Simulation summary

Sc3CSeF [P21/m, No. 11] by DFT (r2SCAN) → ε2^inter(0.5 eV) 15, ε2^inter(0.75 eV) 7.9, ε2^inter(1 eV) 8.1, ε2^inter(1.25 eV) 6.8, ε2^inter(1.5 eV) 4.9, ε2^inter(2 eV) 4.4
C20H18F8I2N4O2 [P-1, No. 2] by r²SCAN+rVV10 → C 2p orbital occupancy per atom 2.5, occupied C 2p band center relative to the valence band maximum -5.08 eV, H 1s orbital occupancy per atom 0.7, occupied H 1s band center relative to the valence band maximum -5.29 eV, O 2p orbital occupancy per atom 4.7, occupied O 2p band center relative to the valence band maximum -2.40 eV
Ti-Pt-Ga compound Ti6PtGa [Pm-3, No. 200] by DFT (r2SCAN) → real part of the dielectric function at 633 nm -14, optical dielectric constant (imaginary part, 633 nm) 19
WOBr4 [I4, No. 79] by r²SCAN+rVV10 → calculated lowest direct bandgap 1.27 eV, calculated Eg (with SOC) 1.06 eV
Ta3Mn2 [P4/mmm] by DFT (r2SCAN) → spectral reflectance R(λ) at 450 nm 58 %, spectral reflectance R(λ) at 550 nm 57 %, spectral reflectance R(λ) at 633 nm 57 %, spectral reflectance R(λ) at 650 nm 57 %
Y-Sc-Mg-In compound YSc2MgIn4 [R-3m, No. 166] by DFT (r2SCAN) → formation enthalpy -0.43 eV atom⁻¹
barium lanthanum tantalum oxide Ba4LaTa3O12 [Im-3m, No. 229] by DFT (r2SCAN) → avg. Bader charge (Ba) 1.57 e, avg. Bader charge (La) 1.99 e, avg. Bader charge (Ta) 2.75 e, avg. Bader charge (O) -1.38 e
titanium nickel antimonide TiNi9Sb2 [P4/mmm, No. 123] by DFT (r2SCAN) → N_3d(EF) of Ti in states/(eV·Ti atom) 0.52, N_3d(EF) of Ni in states/(eV·Ni atom) 0.69, N_5s(EF) of Sb in states/(eV·Sb atom) 0.016, N_5p(EF) of Sb in states/(eV·Sb atom) 0.63
rubidium mercury gallium chloride Rb2HgGa2Cl6 [P-1, No. 2] by r²SCAN+rVV10 → calculated band gap 3.78 eV
KSrAsO4·8H2O [I41md, No. 109] by DFT (r2SCAN) → avg. Bader charge (K) 0.88 e, avg. Bader charge (Sr) 1.72 e, avg. Bader charge (H) 0.62 e, avg. Bader charge (As) 2.79 e, avg. Bader charge (O) -1.28 e
calcium nickel zinc arsenide Ca2Ni7ZnAs3 [I-4m2, No. 119] by DFT (r2SCAN) → formation enthalpy -0.52 eV atom⁻¹
Ba3Pt2Ga2 [Immm] by DFT (r2SCAN) → ε2^inter(3 eV) 7.7, ε2^inter(5 eV) 6.1
chromium titanium sulfide CrTi3S8 [R-3m, No. 166] by r²SCAN+rVV10 → (ρλ)_max (worst transport axis) 99.0 ×10⁻¹⁶ Ω m²
C14 Laves phase KPb2 by DFT (r2SCAN) → Fermi-level density of states g(EF) in the presence of SOC 0.45 per eV per atom
NiMn2Fe3(PO4)6 [P1, No. 1] by r²SCAN+U → elastic constant C11 170 GPa, elastic constant C12 104 GPa, elastic constant C13 68.1 GPa, elastic constant C22 201 GPa, elastic constant C23 91.0 GPa, elastic constant C33 172 GPa
La2Pd3Al5 [Ibam] by DFT (r2SCAN) → width of the photon-energy range with hyperbolic dispersion 0.00 eV, average imaginary part of the interband relative permittivity (800–2500 nm) 43
RbNpV2O8 [C2/m] by r²SCAN+U → calculated lowest direct bandgap 1.24 eV, calculated Eg (with SOC) 1.22 eV
barium zinc phosphide BaZnP [C2/m, No. 12] by r²SCAN+rVV10 → CIE L* 65, redness (a*) -1, CIELAB b* -3, C* 3
Y-Mg-Au-Zn compound YMg2Au2Zn2 [R-3m, No. 166] by DFT (r2SCAN) → Au–Zn nearest-neighbor distance 2.60 Å, Mg–Au nearest-neighbor distance 2.81 Å, Y–Zn nearest-neighbor distance 3.13 Å
ordered Sr0.5Ca0.5Al [Cmcm, No. 63] by DFT (r2SCAN) → spectral reflectance R(λ) at 450 nm 41 %, spectral reflectance R(λ) at 550 nm 61 %, spectral reflectance R(λ) at 633 nm 66 %, spectral reflectance R(λ) at 650 nm 66 %
barium silver cobalt fluoride BaAgCoF6 [P1, No. 1] by r²SCAN+U → elastic constant C44 26.1 GPa, elastic constant C55 17.4 GPa, elastic constant C66 18.1 GPa, elastic constant C14 1.0 GPa, elastic constant C15 -0.2 GPa, elastic constant C16 -2.1 GPa
cerium americium zirconium oxide CeAmZr2O7 [Imma, No. 74] by r²SCAN+U → Zr–O nearest-neighbor distance 2.10 Å, Am–O nearest-neighbor distance 2.31 Å, Ce–O nearest-neighbor distance 2.33 Å
La-Ag-Zn compound La4AgZn [P4/mmm, No. 123] by DFT (r2SCAN) → density of states at the Fermi level 0.86 per eV per atom
nickel arsenide Ni3As2 [Ibam, No. 72] by DFT (r2SCAN) → average Bader volume per Ni atom 11.1 Å³, average Bader volume per As atom 16.3 Å³
La4GeTe3 [Cmmm, No. 65] by r²SCAN+rVV10 → (ρλ)_max (worst transport axis) 29.2 ×10⁻¹⁶ Ω m²
AmOS [Cmce, No. 64] by DFT (r2SCAN) → total magnetic moment per atom 0.00 μB per atom
Y-In-Sn compound YInSn2 [I4/mmm, No. 139] by DFT (r2SCAN) → 400–700 nm absorption cross section per volume of a sphere in water in the small-particle limit 9.3 μm²/μm³, 700–1350 nm absorption cross section per volume of a sphere in water in the small-particle limit 3.0 μm²/μm³
cesium magnesium palladium fluoride CsMgPdF6 [Imma, No. 74] by DFT (r2SCAN) → Mg–F nearest-neighbor distance 1.91 Å, Pd–F nearest-neighbor distance 1.96 Å, Cs–F nearest-neighbor distance 3.06 Å
rubidium thallium gallium fluoride RbTlGa2F8 [I-4, No. 82] by DFT (r2SCAN) → hull distance 74 meV/atom, cohesion energy 4.05 eV atom⁻¹, ρ 4.62 g/cm^3, E_form (SOC) -2.738 eV atom⁻¹
Hf3Rh4Zn [R-3m] by DFT (r2SCAN) → CIE L* 67, redness (a*) 3, CIELAB b* -2, C* 4
Cs2IrCl5F [I4mm, No. 107] by r²SCAN+rVV10 → basal-plane hole effective mass 4.4 m₀, c-axis hole mass mh,c 9.8 m₀
holmium ruthenium silicide HoRuSi [Pnma, No. 62] by DFT (r2SCAN) → plasma energy 2.98 eV, rms Fermi velocity ⟨v_F²⟩^(1/2) 2.80 ×10⁵ m/s, bulk resistivity × electron mean free path 16.9 ×10⁻¹⁶ Ω m², smallest principal plasma frequency 2.09 eV, max. plasma freq. 3.71 eV, ρ × λ (best axis) 12.1 ×10⁻¹⁶ Ω m²